DFT results

- Al3 Ga2 In2 Sb7 (No. 1), neutral In vacancy (V_In) (site 1 of 2), 28-atom cell, μi = μi(pure element): DFT (r2SCAN) defect formation enthalpy ΔHf 2.86 eV
- Cd3 Hg1 Se6 Zn2 (No. 8), neutral Se vacancy (V_Se) (next to 1 Cd, 1 Hg and 2 Zn), 36-atom cell, μi = μi(pure element): hybrid DFT (HSE06) defect formation enthalpy ΔHf 2.10 eV
- Ir7 Zn1 (No. 225), neutral Ir on the Zn site (Ir_Zn), in the iridium-rich limit, using a cell of 32 atoms: hybrid DFT (HSE06) (remark: doubtful: it includes the strain energy of another functional's geometry) defect formation enthalpy ΔHf 0.12 eV
- Fe1 Ge1 K2 Te4 (No. 121), neutral K vacancy (V_K), 32-atom cell, μi = μi(pure element): r2SCAN+rVV10 defect formation enthalpy ΔHf 2.27 eV
- Lu1 Pt2 Si2 (No. 129), neutral Lu self-interstitial (Lu_i), 30-atom cell, μi = μi(pure element): DFT (PBEsol) defect formation enthalpy ΔHf 3.14 eV
- Pb8 S4 Se1 Te3 (No. 2), neutral Se on the Pb site (Se_Pb) (site 1 of 4), 32-atom cell, μi = μi(pure element): AM05 (remark: doubtful: it includes the strain energy of another functional's geometry) defect formation enthalpy ΔHf 2.20 eV
- Al4 Cu1 Rh3 (No. 47), neutral Cu vacancy (V_Cu), 32-atom cell, μi = μi(pure element): DFT (LDA) (remark: doubtful: it includes the strain energy of another functional's geometry) defect formation enthalpy ΔHf 0.51 eV
- Ba1 Ga2 Se2 Te2 (No. 66), neutral Ba vacancy (V_Ba), 42-atom cell, μi = μi(pure element): DFT (r2SCAN) defect formation enthalpy ΔHf 6.89 eV
- Nb1 Ni2 (No. 194), neutral Nb on the Ni site (Nb_Ni) (site 1 of 2), in the nickel-rich limit, using a cell of 36 atoms: DFT (r2SCAN) defect formation enthalpy ΔHf 0.78 eV
- ScZrZn2 (Fm-3m), neutral Sc vacancy, 32-atom cell, from the pure elements: MACE-MPA-0 (machine-learned potential) defect formation enthalpy ΔHf 2.07 eV
- In3 N8 Sc5 (No. 47), neutral N vacancy (V_N) (site 3 of 4), 32-atom cell, μi = μi(pure element): DFT (r2SCAN) defect formation enthalpy ΔHf 3.17 eV
- Al7 Hf3 Pd2 (No. 12), neutral Hf vacancy (V_Hf) (16-fold site), 36-atom cell, μi = μi(pure element): PET-OMAD-S (machine-learned potential) defect formation enthalpy ΔHf 3.05 eV
- Ge4 Si5 Sn1 (No. 8), neutral Ge self-interstitial (Ge_i), 30-atom cell, μi = μi(pure element): hybrid DFT (HSE06) (remark: doubtful: it includes the strain energy of another functional's geometry) defect formation enthalpy ΔHf 4.28 eV
- Hf12 In3 Mg1 (No. 123), neutral In on the Hf site (In_Hf) (site 2 of 5), 32-atom cell, μi = μi(pure element): DFT (r2SCAN) defect formation enthalpy ΔHf -0.09 eV
- Al4 As5 In4 P3 (No. 8), neutral In vacancy (V_In) (site 4 of 4), 32-atom cell, μi = μi(pure element): MS0 (remark: doubtful: it includes the strain energy of another functional's geometry) defect formation enthalpy ΔHf 3.71 eV
- Al4 Mo1 Nb1 Ni2 (No. 115), neutral Al on the Ni site (Al_Ni), 32-atom cell, μi = μi(pure element): DFT (PBEsol) defect formation enthalpy ΔHf -0.64 eV